First-principles data

When the (10-11) surface of TiO2 (space group P6222) (3.9 Å film) is calculated with DFT-PBEsol, the average nearest-neighbor distance is 1.863 Å, the film thickness (nucleus to nucleus) is 1.999 Å and the smallest interatomic separation is 1.859 Å.
We ran DFT (LDA) on neutral antisite S on the Mo sublattice in 2H-MoS2 (24-atom cell, S-rich) (remark: doubtful: it includes the strain energy of another functional's geometry) and found that its energy of formation is 2.5 eV.
We ran DFT-r2SCAN on an atomically thin sheet of TlI and found that its calculated bandgap energy is 3.2 eV.
When the (11-20) surface of ilmenite-type SnMgO3 (space group R-3) (10.5 Å film) is calculated with PBE+D3, the electron affinity is 5.4 eV.
When neutral antisite Ga on the P sublattice (site 2 of 3) in Ga2AsP (space group P3m1) (36-atom cell, from the pure elements) is calculated with revPBE (remark: doubtful: it includes the strain energy of another functional's geometry), the energy of formation is 2.5 eV.
When Zn2Li2AsP (space group P-4m2) is calculated with DFT-r2SCAN, the mean atomic volume is 16 Å³ per atom.
We ran DFT-PBEsol on SnSi5N8 (space group Pm) and found that its formation energy per atom is -0.9 eV atom⁻¹.
When SnZnCu2STeSe2 (space group P1) is calculated with DFT-PBEsol, the formation energy per atom is -0.3 eV atom⁻¹.
We ran DFT (LDA) on the (0001) surface of D019 MgCd3 (space group P63/mmc) (7.5 Å film) (remark: doubtful: it includes the strain energy of another functional's geometry) and found that its specific surface energy is 0.7 J m⁻².
When zinc-blende GaSb (space group F-43m) is calculated with DFT-PBEsol, the a-axis lattice constant is 6.113 Å, the crystal density is 5.568 g cm⁻³, the average nearest-neighbor distance is 2.647 Å and the mean interatomic distance between gallium and its 4 nearest neighbouring atoms is 2.647 Å. As measured, GaSb (F-43m) has a = 6.12 Å (zincblende, 293 K) and a density of 5.61 g/cm³ (300 K).
When an O dopant on a N site (site 1 of 3) in Nb2Hf2CN3 (space group Pm) (under -0.75% of biaxial strain in the (001) plane ({0001} on the underlying hexagonal axes), 16.7% O) is calculated with DFT-PBEsol, the a-axis lattice constant is 5.434 Å, the unit cell dimension b is 3.126 Å, the c lattice constant is 5.511 Å, the ⟨d_NN⟩ (dopant site, 6-fold coordination) is 2.317 Å and the change in average atomic volume is 0.286 %.
We ran PW91 on IrPtCo2Ni4Si8 (space group Cm) and found that its formation energy per atom is -0.5 eV atom⁻¹.